Computed values

crystal	symmetry	method	result
silica (SiO2)	#64	DFT (r2SCAN)	minimum silicon–oxygen bond distance d_min 1.60 Å
La12ZnAl3	P4/mmm	DFT (r2SCAN)	distance between nearest lanthanum atoms 3.48 Å; minimum lanthanum–aluminum bond distance d_min 3.50 Å; minimum lanthanum–zinc bond distance d_min 3.51 Å
TlMn(CO3)2	#2	r2SCAN+U	minimum carbon–oxygen bond distance d_min 1.26 Å; minimum manganese–oxygen bond distance d_min 1.94 Å; minimum thallium–oxygen bond distance d_min 2.83 Å
Yb(IO3)3	#14	DFT (r2SCAN)	minimum iodine–oxygen bond distance d_min 1.79 Å; minimum ytterbium–oxygen bond distance d_min 2.21 Å